Computed values

TlBaLaSi3O9 [P-1], (011) surface
functional: DFT (r2SCAN)
surface energy γ: 0.4 J/m^2

TiPdPb intermetallic [F-43m], temperature: 300, grain: 50
functional: Boltzmann equation in r2SCAN
r2SCAN BTE lattice thermal conductivity at 300 K, averaged over x, y and z: 9.12 W m-1 K-1
300 K lattice thermal conductivity (LTC) in the lowest-κ direction from r2SCAN Boltzmann transport calculations: 9.12 W m-1 K-1
lattice thermal conductivity anisotropy ratio κ_max/κ_min at 300 K (BTE, r2SCAN): 1.00
⟨Γ/ω⟩ (phonon BTE, r2SCAN, 300 K): 1.10 %
r2SCAN BTE coherent share of κ_lat at 300 K: 1.00 %
κl,avg at T = 300 K and grain size d = 50 nm from r²SCAN Boltzmann transport calculations: 2.99 W m-1 K-1

TaRe2B [Cmcm]
functional: DFT (r2SCAN)
shear modulus: 191 GPa
E: 483 GPa

LiSc2Al5 [I4/mmm], spin-orbit: if heavy
functional: DFT (r2SCAN)
r2SCAN resistivity of a square wire of width 8 nm at 300 K, including any spin-orbit correction: 28.2 μΩ-cm
phonon-limited mass resistivity at 300 K: 35.0 μΩ cm g/cm³

lithium copper tantalum telluride LiCu2TaTe4 [P-42m]
functional: hybrid DFT (HSE06)
theoretical min. direct gap: 2.08 eV

indium molybdenum oxide InMoO4 [Cmmm]
functional: Boltzmann equation in r2SCAN+U
remark: without scattering by spins
κ_lat anisotropy ratio (max/min) at 300 K from BTE calculations using r2SCAN with a Hubbard U correction: 2.87
minimum over directions of the lattice thermal conductivity κl at 300 K from Boltzmann transport using r2SCAN with a Hubbard U correction: 9.74 W m-1 K-1
average lattice thermal conductivity at 300 K (r2SCAN+U): 17.3 W m-1 K-1

La1 Pt1 Rh3 Sb1 Te3 Y3 [R3m]
functional: r2SCAN+rVV10
atomic volume: 24 Å³/atom

Na4AuBi intermetallic [I41/amd]
functional: hybrid DFT (HSE06)
theoretical bandgap energy: 0.5 eV